r2SCAN meta-GGA predicts that CaLa2NiO6 (space group P2_1/c) has an E_f of -2.82 eV per atom.

r2SCAN meta-GGA gives Ba4Sr3Y5Al3SiO18N2 (space group Pm) an E_f of -3.17 eV per atom.

HSE06 hybrid DFT predicts that Ac2AlTiO5N (space group I4mm) has an E_f of -3.10 eV per atom.

r2SCAN+rVV10 gives TiNbGe4 (space group F222) an E_f of -0.39 eV per atom.